DFT results

[DFT (r2SCAN)] Zn4Ga9Al11 in Cmmm: calculated energy band gap = 0.0 eV
[hybrid DFT (HSE06)] Tl2ZrSe3 in P21/m: calculated energy band gap = 0.8 eV
[r2SCAN+rVV10] NaTlAc2Te4 in P2/m: calculated energy band gap = 1.5 eV
[hybrid DFT (HSE06)] Cs6Te2Se in Immm: calculated energy band gap = 2.6 eV